First-principles data

formula; space group; functional; remark; result
chalcopyrite CaGeN2; -; hybrid DFT (HSE06); -; "electronic permittivity 4.93; refractive index 2.22; birefringence 0.062; reflectance below the gap 0.144; electronic polarisability 7.11 Å³ per formula unit"
orthorhombic Ca2CuO3; #71; PBEsol+U; -; "electronic permittivity 6.25; ionic permittivity 9.58; refractive index 2.50; birefringence 1.079; reflectance below the gap 0.184; electronic polarisability 11.2 Å³ per formula unit"
HfSnO4; I41/a; DFT (r2SCAN); has imaginary modes; "electronic permittivity 4.62; refractive index 2.15; birefringence 0.085; reflectance below the gap 0.133; electronic polarisability 8.86 Å³ per formula unit; highest polar longitudinal frequency 737 cm-1"
tetragonal ZnInAlS4; #82; hybrid DFT (HSE06); -; "electronic permittivity 4.94; refractive index 2.22; birefringence 0.033; reflectance below the gap 0.144; electronic polarisability 21.3 Å³ per formula unit"